With r2SCAN meta-GGA, we obtain for BaZn$_2$GaAl (space group I$\bar{4}$m2) an absorption of a small sphere in water (400 to 700 nm) of 15 μm²/μm³ and an absorption of a small sphere in water (700 to 1350 nm) of 6.0 μm²/μm³. With r2SCAN meta-GGA, we obtain for Sc$_2$Co$_3$Ru (space group R$\bar{3}$m) an absorption of a small sphere in water (400 to 700 nm) of 13 μm²/μm³ and an absorption of a small sphere in water (700 to 1350 nm) of 3.7 μm²/μm³. With r2SCAN meta-GGA, we obtain for Mn$_5$PdS$_8$ (space group F$\bar{4}$3m) an absorption of a small sphere in water (400 to 700 nm) of 16 μm²/μm³ and an absorption of a small sphere in water (700 to 1350 nm) of 8.6 μm²/μm³. Calculations on PtCu (space group P$\bar{6}$m2) with r2SCAN meta-GGA yield an absorption of a small sphere in water (400 to 700 nm) of 17 μm²/μm³ and an absorption of a small sphere in water (700 to 1350 nm) of 3.7 μm²/μm³. Calculations on Nb$_7$B$_4$C$_4$ (space group Immm) with r2SCAN meta-GGA yield an absorption of a small sphere in water (400 to 700 nm) of 10 μm²/μm³ and an absorption of a small sphere in water (700 to 1350 nm) of 4.4 μm²/μm³. Calculations on ZrTa$_3$N$_6$ (space group P2$_1$/m) with r2SCAN meta-GGA yield an absorption of a small sphere in water (400 to 700 nm) of 6.3 μm²/μm³ and an absorption of a small sphere in water (700 to 1350 nm) of 6.0 μm²/μm³. With r2SCAN meta-GGA, we obtain for Mn$_2$Co$_3$Zn (space group Cmmm) an absorption of a small sphere in water (400 to 700 nm) of 12 μm²/μm³ and an absorption of a small sphere in water (700 to 1350 nm) of 6.6 μm²/μm³. With r²SCAN+rVV10, we obtain for BaAg$_2$Sb$_2$ (space group P4/nmm) an absorption of a small sphere in water (400 to 700 nm) of 13 μm²/μm³ and an absorption of a small sphere in water (700 to 1350 nm) of 11 μm²/μm³. With r²SCAN+rVV10, we obtain for Pd$_2$RhSe$_6$ (space group C2/m) an absorption of a small sphere in water (400 to 700 nm) of 14 μm²/μm³ and an absorption of a small sphere in water (700 to 1350 nm) of 4.4 μm²/μm³. Calculations on ZrCu$_6$In$_6$ (space group Immm) with r2SCAN meta-GGA yield an absorption of a small sphere in water (400 to 700 nm) of 10 μm²/μm³ and an absorption of a small sphere in water (700 to 1350 nm) of 4.7 μm²/μm³. With r2SCAN meta-GGA, we obtain for Hf4AuZnN2 (space group P-6m2) an absorption of a small sphere in water (400 to 700 nm) of 18 μm²/μm³ and an absorption of a small sphere in water (700 to 1350 nm) of 5.1 μm²/μm³. Calculations on Pd$_6$PtBi$_2$ (space group C2/m) with r2SCAN meta-GGA yield an absorption of a small sphere in water (400 to 700 nm) of 16 μm²/μm³ and an absorption of a small sphere in water (700 to 1350 nm) of 4.4 μm²/μm³. With r2SCAN meta-GGA, we obtain for Au$_8$Zn$_2$Al (space group C2/m) an absorption of a small sphere in water (400 to 700 nm) of 21 μm²/μm³ and an absorption of a small sphere in water (700 to 1350 nm) of 2.7 μm²/μm³. With r2SCAN meta-GGA, we obtain for AuSc$_4$Se$_2$S (space group P2/m) an absorption of a small sphere in water (400 to 700 nm) of 30 μm²/μm³ and an absorption of a small sphere in water (700 to 1350 nm) of 9.2 μm²/μm³. Calculations on RhCuAg (space group P4/nmm) with r2SCAN meta-GGA yield an absorption of a small sphere in water (400 to 700 nm) of 14 μm²/μm³ and an absorption of a small sphere in water (700 to 1350 nm) of 2.8 μm²/μm³. Calculations on CaZn2In2 (space group I4/mmm) with r2SCAN meta-GGA yield an absorption of a small sphere in water (400 to 700 nm) of 11 μm²/μm³ and an absorption of a small sphere in water (700 to 1350 nm) of 6.8 μm²/μm³. Calculations on La$_3$Cu$_3$Au$_2$ (space group Cmcm) with r2SCAN meta-GGA yield an absorption of a small sphere in water (400 to 700 nm) of 26 μm²/μm³ and an absorption of a small sphere in water (700 to 1350 nm) of 4.5 μm²/μm³. With r2SCAN meta-GGA, we obtain for ScMg2 (space group P6/mmm) an absorption of a small sphere in water (400 to 700 nm) of 32 μm²/μm³ and an absorption of a small sphere in water (700 to 1350 nm) of 5.1 μm²/μm³. Calculations on Sc$_2$RhSi (space group Amm2) with r2SCAN meta-GGA yield an absorption of a small sphere in water (400 to 700 nm) of 17 μm²/μm³ and an absorption of a small sphere in water (700 to 1350 nm) of 4.8 μm²/μm³. Calculations on Sr2InPbP (space group P21/m) with r²SCAN+rVV10 yield an absorption of a small sphere in water (400 to 700 nm) of 17 μm²/μm³ and an absorption of a small sphere in water (700 to 1350 nm) of 3.2 μm²/μm³. Calculations on CaMgZnGa$_2$ (space group I$\bar{4}$m2) with r2SCAN meta-GGA yield an absorption of a small sphere in water (400 to 700 nm) of 17 μm²/μm³ and an absorption of a small sphere in water (700 to 1350 nm) of 7.6 μm²/μm³. With r2SCAN meta-GGA, we obtain for La$_2$Ni$_4$AuP$_3$ (space group P$\bar{4}$m2) an absorption of a small sphere in water (400 to 700 nm) of 17 μm²/μm³ and an absorption of a small sphere in water (700 to 1350 nm) of 6.5 μm²/μm³. With r2SCAN meta-GGA, we obtain for Sr$_2$AgAl$_3$ (space group Cm) an absorption of a small sphere in water (400 to 700 nm) of 17 μm²/μm³ and an absorption of a small sphere in water (700 to 1350 nm) of 5.5 μm²/μm³. With r²SCAN+rVV10, we obtain for MnCrS$_4$ (space group C2/m) an absorption of a small sphere in water (400 to 700 nm) of 13 μm²/μm³ and an absorption of a small sphere in water (700 to 1350 nm) of 8.4 μm²/μm³. With r2SCAN meta-GGA, we obtain for AgSe (space group C2/c) an absorption of a small sphere in water (400 to 700 nm) of 39 μm²/μm³ and an absorption of a small sphere in water (700 to 1350 nm) of 4.6 μm²/μm³. Calculations on SrAg3Zn (space group P63/mmc) with r2SCAN meta-GGA yield an absorption of a small sphere in water (400 to 700 nm) of 29 μm²/μm³ and an absorption of a small sphere in water (700 to 1350 nm) of 3.9 μm²/μm³. Calculations on Ti$_2$Mo (space group Pnma) with r2SCAN meta-GGA yield an absorption of a small sphere in water (400 to 700 nm) of 9.7 μm²/μm³ and an absorption of a small sphere in water (700 to 1350 nm) of 3.5 μm²/μm³. Calculations on ZrRh$_6$Ge$_4$ (space group P$\bar{6}$m2) with r2SCAN meta-GGA yield an absorption of a small sphere in water (400 to 700 nm) of 13 μm²/μm³ and an absorption of a small sphere in water (700 to 1350 nm) of 4.6 μm²/μm³. With r2SCAN meta-GGA, we obtain for YZrAs (space group P4/nmm) an absorption of a small sphere in water (400 to 700 nm) of 15 μm²/μm³ and an absorption of a small sphere in water (700 to 1350 nm) of 6.7 μm²/μm³. Calculations on BaSrPt2 (space group P-6m2) with r2SCAN meta-GGA yield an absorption of a small sphere in water (400 to 700 nm) of 16 μm²/μm³ and an absorption of a small sphere in water (700 to 1350 nm) of 8.5 μm²/μm³. With r2SCAN meta-GGA, we obtain for Zr$_7$Ag (space group Fm$\bar{3}$m) an absorption of a small sphere in water (400 to 700 nm) of 17 μm²/μm³ and an absorption of a small sphere in water (700 to 1350 nm) of 3.5 μm²/μm³. With r²SCAN+rVV10, we obtain for CoPd$_3$Te$_8$ (space group C2/m) an absorption of a small sphere in water (400 to 700 nm) of 16 μm²/μm³ and an absorption of a small sphere in water (700 to 1350 nm) of 3.8 μm²/μm³.